{"formula": "the reaction Ru(C2H5)Cp(CO)2* → Ru(cyclo[CCHCHCHCH])(C2H5)(CO)2* + H* on Ru(10-15) precovered with 8.9 O per nm²", "case": "1.69 nm² cell", "xc": "rev-vdW-DF2", "remark": "this method missed its lab check on clean surfaces' barriers; the layer has a lower arrangement that the search missed; the layer rearranges into a higher form than its reference, and a lower one may exist; the search may have missed a lower arrangement of the layer", "transition-state energy relative to the gas-phase reactant [eV]": -1.24}
{"formula": "amorphous In-Zn oxide (In:Zn = 2:1)", "case": "O atom (neighbours Zn at 2.03 Å (which has 4 O), Zn at 2.08 Å (4 O), In at 2.09 Å (5 O), In at 2.17 Å (5 O); 3.36 Å from the defect) at an O vacancy (charge +2; the missing O was bonded to 3 In; nearest metals In at 2.0 Å, In at 2.3 Å, Zn at 3.3 Å, In at 3.3 Å and In at 3.6 Å)", "xc": "LAK on r2SCAN geometries", "remark": "such values missed their lab check; a learned potential made the glass; the structure isn't a minimum in HSE06; includes a lasting rearrangement of the glass", "NQCC C_Q for ¹⁷O [MHz]": -2.54, "quadrupolar asymmetry": 0.63}
{"formula": "2×1-reconstructed Si(001) with rebonded SB steps, otherwise H-terminated", "case": "reaction SiH2CH3* + H* → SiH2* + CH4(g) (elimination from an adsorbed fragment; the group's CH3 leaves with the other site's H) at two neighbouring rebonded atoms at a step's foot (Si-SiH2CH3 and Si-H), cell cross-section 4.73 nm² parallel to the surface", "xc": "HSE06-D3(BJ)//r2SCAN+rVV10", "remark": "not checked against measurements", "E_rxn to the isolated products, best site sampled [eV]": 0.99}
{"formula": "an adatom of Ni on free-standing monolayer PdS2 (pentagonal)", "xc": "DFT-HSE06", "remark": "depends on the cell's size; not checked against measurements", "binding energy of the free neutral atom to the sheet (positive if bound) [eV]": 2.58}
{"formula": "CHCHNH2 adsorbed on Ni/Si-terminated NiSi(010) (axes b < a < c)", "xc": "rev-vdW-DF2", "adsorbate net charge from Bader charge analysis [e]": -1.59, "ΔWF on adsorption, 1.16 nm² per adsorbate [eV]": -0.79, "harmonic ν_max of the adsorbate [cm^-1]": 3341}
{"formula": "N replacing O in amorphous HfO2 between platinum (111) electrodes", "case": "in the a-HfO2 dielectric, 8.9 Å from the terminating plane of the electrode at interface 1, first shell of 4 Hf, density per area 9.9×10¹³ cm⁻²", "xc": "DFT-HSE06", "remark": "one site in one model; includes a wider rearrangement of the stack; includes a false magnetism of the electrode; far spins add noise; not checked against measurements", "defect formation energy at the electrode Fermi level, referenced to N2 and O2 molecules [eV]": 4.66}
{"formula": "monoclinic hafnium oxide", "sg": "P2_1/c", "case": "C-Y pair (C_{O}–Y_{Hf}), charge 0, spin 1/2, on the O site with 3 Hf at a mean 2.08 Å, about C1 symmetry, nucleus: O with 3 Hf at 2.06 to 2.09 Å, 2.76 Å from the atom with the most spin", "xc": "DFT-HSE06", "a_iso(¹⁷O) [MHz]": -12.9, "axial component of the ¹⁷O hyperfine tensor, (A∥ − A_iso)/2 [MHz]": -4.55, "¹⁷O NQCC [MHz]": -0.95, "η_EFG": 0.77, "N↑ − N↓ in the atom's Voronoi cell [electrons]": 0.029, "integrated s spin density inside the atomic PAW sphere [electrons]": 0.002}
{"formula": "a single Sb adatom at a close-packed step of Ni(100)", "xc": "transition-state theory on r2SCAN+rVV10 with RPBE's prefactor", "remark": "this method missed its lab check on barriers", "downhill hop rate across the step edge, per path, 25 °C [s⁻¹]": 2.5e-10, "downhill hop rate across the step edge, per path, 100 °C [s⁻¹]": 6.6e-06, "downhill hop rate across the step edge, per path, 250 °C [s⁻¹]": 0.71, "downhill hop rate across the step edge, per path, 400 °C [s⁻¹]": 440}
{"formula": "interstitial H near the interface of SiO2 on Si0.5Ge0.5(001) strained to Si", "case": "1.8 Å into the amorphous SiO2 from interface 1, bonded to 1 Si at charge +1, bonded to 1 Si at charge -1", "xc": "DFT-HSE06", "remark": "one site in one model; one charge is only metastable; this method missed its lab check", "trap depth below the conduction band of amorphous SiO2, +1/0 transition [eV]": 3.60}
{"formula": "zinc blende indium phosphide", "sg": "F-43m", "case": "substitutional Ru on the In site, μ_tot(q = 0) = 1 μB, μ_tot(q = -1) = 2 μB", "xc": "HISS", "remark": "from an extrapolated curve; such barriers missed their lab check, and real ones can be far lower", "classical electron trapping barrier from configuration-coordinate potential energy curves, defect charge 0 before capture [eV]": 0.04, "classical activation energy for hole capture at charge -1, from the CC diagram [eV]": 1.25}
{"formula": "MFM capacitor at V = 0 (film: Pca21 ZrO2 (001), both electrodes: Mo (110))", "case": "8 cation planes thick, bcc Mo strained to fit the film, abrupt single-domain model, polarization counted from cubic fluorite, with 1/2 O removed and 1/2 N added for each outermost cation at its top interface, at the bottom electrode", "xc": "LDA on r2SCAN+rVV10 geometries", "remark": "the same calculation in r2SCAN+rVV10 missed its lab check; includes any change in the interface's bonding", "change in electron barrier height on polarisation reversal (pointing away from the electrode minus towards it) [eV]": -0.02}
{"formula": "gaseous SnH2(OH)2", "case": "name: dihydridodihydroxotin", "xc": "G0W0@ωB97X-D3(BJ)//ωB97X-D3(BJ)", "electron binding energy of occupied level 1, numbered downward from the highest with degenerate levels taken together [eV]": 11.4}
{"formula": "amorphous In-Ga oxide (In:Ga = 1:2)", "case": "O atom (bonded to 3 Ga; 2.05 Å from the defect) at interstitial H (charge +1; as a hydroxyl; nearest metals Ga at 2.5 Å, In at 2.6 Å, Ga at 2.7 Å, Ga at 2.8 Å and In at 3.2 Å)", "xc": "DFT-r2SCAN", "remark": "such values missed their lab check; a learned potential made the glass", "NQCC C_Q for ¹⁷O [MHz]": 5.50, "quadrupolar asymmetry": 0.52}
{"formula": "bixbyite indium oxide", "sg": "Ia-3", "case": "Hf-O pair (Hf_{In}–O_{i}), charge -1, C1 symmetry, local vibrational mode: the highest of 5", "xc": "PBEsol at r2SCAN's lattice", "remark": "its lab check passed, but had no case like this", "harmonic wavenumber for a supercell of 80 lattice sites with single-k-point sampling [cm^-1]": 737}
{"formula": "isolated slab with 8 metal-atom layers built from bulk ferroelectric Pca21 Hf0.5Zr0.5O2 in the (101) orientation", "case": "P ∥ c, alternating Hf/Zr planes, 3 H2O(ads) per face and 1 H⁺ moved (P+ face → P− face) per 37 Å²", "xc": "r2SCAN+rVV10", "remark": "not checked against measurements; sensitive to the arrangement of H", "E_vac(P+ face) − E_vac(P− face) [eV]": 0.00}
{"formula": "[TiCl(OH)2(H2O)3]⁰(aq)", "case": "octahedral coordination, spin doublet", "xc": "B3LYP-D4/C-PCM with no outer waters", "highest harmonic vibrational frequency [cm^-1]": 3824}
{"formula": "Ti2AlN", "sg": "P6_3/mmc", "case": "V_Al–F complex, F coordinated by 3 Ti", "xc": "DFT-r2SCAN", "remark": "rough, from a coarse k-mesh", "relaxation volume [Å3]": 2.2}
{"formula": "ZnTe", "sg": "F-43m", "case": "Sb on Zn's site, net spin 1 μB at charge +2 and 0 μB at charge +1", "xc": "DFT-r2SCAN", "remark": "one charge would lose its carrier to a band; such barriers missed their lab check, and real ones can be far lower", "classical activation energy for hole capture at charge +1, from the CC diagram [eV]": 0.14, "Marcus hole-capture barrier, q = +1 [eV]": 0.14}
{"formula": "amorphous ternary oxide containing gallium and zinc in a mole ratio of 2 to 1", "case": "O atom (bonded to 3 Ga; 2.97 Å from the defect) at an O vacancy holding two H (charge 0; as two H on metals; the missing O was bonded to 2 Ga and 2 Zn; nearest metals Zn at 1.7 Å, Ga at 2.0 Å, Ga at 2.2 Å, Zn at 2.4 Å and Zn at 3.5 Å)", "xc": "LAK on r2SCAN geometries", "remark": "such values missed their lab check; a learned potential made the glass", "NQCC C_Q for ¹⁷O [MHz]": 5.07}
{"formula": "hexagonal lanthanum oxide", "sg": "P-3m1", "case": "Zr-H pair (Zr_{La}–H_{i}), charge +1, spin 1/2, about C1 symmetry, nucleus: O with 1 H at 1.02 Å and 5 La at 2.47 to 2.94 Å, 1.02 Å from the atom with the most spin", "xc": "DFT-HSE06", "remark": "this charge is never the stable one", "¹⁷O A-tensor eigenvalue of smallest magnitude [MHz]": -97.9, "¹⁷O A-tensor eigenvalue of intermediate magnitude [MHz]": -98.1, "oxygen-17 hyperfine interaction tensor eigenvalue farthest from zero [MHz]": -148, "core spin-polarisation contribution to A_iso(¹⁷O) [MHz]": 12.4}
{"formula": "Hf(NMe2)4 adsorbed on β-Si3N4(0001) with 6.0 Si-H and 6.0 NH per nm²", "case": "molecular adsorption, coverage 0.67 nm⁻²", "xc": "r2SCAN+rVV10", "distortion energy of the surface on adsorption [eV]": 0.04, "deformation energy of the adsorbate [eV]": 0.50, "interaction term of the adsorption energy, with adsorbate and surface in their deformed geometries [eV]": -1.37, "non-local van der Waals contribution to the adsorption energy [eV]": -0.77}
{"formula": "perovskite (BaZrO3)_8 cell with 1 O missing and Al occupying 2 of the Zr positions", "case": "most stable configuration found, relaxed to zero stress, Amm2, a_pc ≤ b_pc ≤ c_pc, single-domain at 0 K, fixed strain", "xc": "DFT-PBEsol", "remark": "the same calculation in r2SCAN+rVV10 missed its lab check", "isotropic average of the static dielectric tensor": 42.7, "static dielectric constant along a": 37.3, "static κ along the b axis": 37.3, "static relative permittivity along the c axis": 53.5}
{"formula": "amorphous ternary oxide containing indium and zinc in a mole ratio of 1 to 5", "case": "O atom (of a hydroxyl; neighbours Zn at 2.02 Å (which has 4 O), In at 2.21 Å (6 O), In at 2.42 Å (5 O); H at 0.986 Å; 0.99 Å from the defect) at interstitial H (charge -1; as a hydroxyl; nearest metals Zn at 2.5 Å, Zn at 2.5 Å, Zn at 2.6 Å, Zn at 2.7 Å and In at 2.9 Å)", "xc": "DFT-r2SCAN", "remark": "such values missed their lab check; a learned potential made the glass; it may ionize in a larger cell; metals trap two of the electrons, and in HSE06 such forms are almost never as stable as charge +1; includes a lasting rearrangement of the glass", "NQCC C_Q for ¹⁷O [MHz]": -5.05, "quadrupolar asymmetry": 0.51}
{"formula": "isolated Ni adatom on Ir(111) at an A step (square microfacet)", "xc": "r2SCAN+rVV10", "remark": "functionals disagree on its spin", "nearest-neighbour distance to Ir at the foot of the step [Å]": 2.45, "Bader partial charge at the base of the step [e]": 0.36, "absolute Hirshfeld spin magnetic moment at the base of the step [μ_B]": 1.01}